crystal; symmetry; method; mean Bader charge (La) [e]; mean Bader charge (Zn) [e]; mean Bader charge (Ge) [e]
La3Zn2Ge4 (lanthanum zinc germanide); C2/m, no. 12; r²SCAN; 1.43; -0.29; -0.93